First-principles data

Calculations on Co1 Nb1 Pt1 V1 (#47) with DFT (r2SCAN) yield a maximum sphere-projected spin moment of 1.34 μ_B.
Calculations on Ru4 Si3 V1 (#123) with DFT (r2SCAN) yield a maximum sphere-projected spin moment of 1.11 μ_B.
With DFT (r2SCAN), we obtain for Ga1 Ni1 Pd2 (#69) a maximum sphere-projected spin moment of 0.58 μ_B.
Calculations on Co1 Cu1 Mn1 O4 (#20) with r2SCAN+U yield a maximum sphere-projected spin moment of 2.62 μ_B, an average spin splitting within 1 eV below the valence band maximum of 0.017 eV and an average spin splitting within 1 eV above the conduction band minimum of 0.010 eV.
Calculations on Cu1 Pd5 Ti6 (#71) with DFT (r2SCAN) yield a maximum sphere-projected spin moment of 0.65 μ_B and a min E(other magnetic orders) − min E(altermagnetic orders) of -18 meV per magnetic atom.
Calculations on Mn5 Ni1 Pd6 (#71) with DFT (r2SCAN) yield a maximum sphere-projected spin moment of 4.11 μ_B.
With DFT (r2SCAN), we obtain for Mn2Pd5As (Pbam) a maximum sphere-projected spin moment of 4.25 μ_B and a min E(other magnetic orders) − min E(altermagnetic orders) of -12 meV per magnetic atom.
Calculations on C10H8MnN6O4S2 (#2) with r2SCAN+rVV10 yield a maximum sphere-projected spin moment of 3.94 μ_B.
With DFT (r2SCAN), we obtain for HfTiMn2Ir2Al2 (P-4m2) a maximum sphere-projected spin moment of 3.68 μ_B and a min E(other magnetic orders) − min E(altermagnetic orders) of -13 meV per magnetic atom.
Calculations on CsCm(SeO4)2 (#147) with DFT (r2SCAN) yield a maximum sphere-projected spin moment of 6.41 μ_B.
Calculations on Co1 Zn5 (#8) with DFT (r2SCAN) yield a maximum sphere-projected spin moment of 1.64 μ_B.
With DFT (r2SCAN), we obtain for V6GaGe (Pm-3) a maximum sphere-projected spin moment of 0.96 μ_B.
Calculations on Br8 Fe2 Mg1 (#12) with r2SCAN+U+rVV10 yield a maximum sphere-projected spin moment of 3.85 μ_B.
With DFT (r2SCAN), we obtain for Mn4 Mo1 V1 (#5) a maximum sphere-projected spin moment of 2.81 μ_B.
Calculations on Ca1 Cr2 In1 O8 (#119) with r2SCAN+U yield a maximum sphere-projected spin moment of 0.69 μ_B.
Calculations on Cr5 Fe1 Rh6 (#71) with DFT (r2SCAN) yield a maximum sphere-projected spin moment of 3.22 μ_B.
Calculations on CeMo6S8 (R-3) with DFT (r2SCAN) yield a maximum sphere-projected spin moment of 0.94 μ_B.
With DFT (r2SCAN), we obtain for As1 Cr6 Ga1 (#148) a maximum sphere-projected spin moment of 2.98 μ_B.
Calculations on Ni2 P2 Zr1 (#164) with DFT (r2SCAN) yield a maximum sphere-projected spin moment of 0.22 μ_B.
With r2SCAN+U, we obtain for Cr2 Cu1 Ni1 O8 (#12) a maximum sphere-projected spin moment of 1.66 μ_B.
Calculations on Cu1 O8 W2 Zn1 (#1) with r2SCAN+U yield a maximum sphere-projected spin moment of 0.74 μ_B.
With DFT (r2SCAN), we obtain for Li2 Mg1 Np1 S4 (#10) a maximum sphere-projected spin moment of 2.91 μ_B.
Calculations on Ac1 Np3 O12 Tl2 (#12) with r2SCAN+U yield a maximum sphere-projected spin moment of 0.91 μ_B, an average spin splitting within 1 eV below the valence band maximum of 0.029 eV, an average spin splitting within 1 eV above the conduction band minimum of 0.023 eV and a min E(other magnetic orders) − min E(altermagnetic orders) of 0.0 meV per magnetic atom.
Calculations on Cu4W3MoO16 (P1) with r2SCAN+U yield a maximum sphere-projected spin moment of 0.73 μ_B.